Calculated properties

HSE06 on r²SCAN geometries predicts that an In atom (bonded to 6 O; 3.92 Å from the defect) at an O vacancy holding one H (charge +1; as H on metal; the missing O was bonded to 3 In; nearest metals In at 2.2 Å, In at 2.5 Å, In at 2.6 Å, In at 2.8 Å and Ga at 3.0 Å) in In-Ga-O in the amorphous phase (In:Ga at. ratio 3:1) (remark: such values missed their lab check, which had only other elements; a learned potential made the glass) has a nuclear quadrupole interaction constant C_Q(¹¹⁵In) of 161 MHz.
LC-ωPBE-D3(BJ)/SMD//B3LYP-D4 with no outer waters and a literature proton hydration energy predicts that the aqueous equilibrium [Sn(H3SiO4)(OH)3(H2O)2] ⇌ [Sn(H3SiO4)(OH)4(H2O)]⁻ + H⁺ (ligand, in any protonation state: silicate) (remark: the same calculation in ωB97M-V/SMD missed its lab check; the method's mean absolute error on like measurements is 4.1 log units) has a pKa (25 °C) of 5.0.
r²SCAN+rVV10 predicts that a Br atom (bonded to Br, and to Hf of the surface) of intact adsorbed Br2 on hydroxylated m-HfO2(-111) slab with 2.3 singly coordinated and 2.3 bridge-bonded OH groups per nm² of surface (surface coverage 0.76 nm⁻²) has a bromine–bromine bond length of 2.39 Å, a bond length between adsorbate Br and surface Hf of 3.20 Å and a vertical position with respect to the top non-H surface atom prior to adsorption of 1.1 Å.
r²SCAN gives an O self-interstitial complexed with Hf substituting for Ga in beta-gallium oxide (C2/m) (q = +1, sites: Ga (6 O at 1.94–2.07 Å) and O (3 Ga at 1.84–1.94 Å)) (remark: such values missed their lab check) an O 1s EB(defective) − EB(pristine) in the initial-state picture for an atom 1.1 Å from the defect centre of 2.26 eV, an O 1s EB(defective) − EB(pristine) in the initial-state picture for an atom 1.5 Å from the defect centre of 2.65 eV, an O 1s binding energy shift from the defect-free crystal in the initial-state approximation, for one atom 2.2 Å from the defect centre (lower value of 2 site types at this distance) of 0.35 eV, an initial-state chemical shift of the oxygen 1s binding energy, referenced to the perfect lattice, for the atom with the higher value of 2 distinct kinds lying 2.2 Å from the centre of the defect of 0.56 eV, an O 1s binding energy shift from the defect-free crystal in the initial-state approximation, for one atom 2.6 Å from the defect centre (lower value of 2 site types at this distance) of 0.43 eV and an initial-state chemical shift of the oxygen 1s binding energy, referenced to the perfect lattice, for the atom with the higher value of 2 distinct kinds lying 2.6 Å from the centre of the defect of 0.49 eV.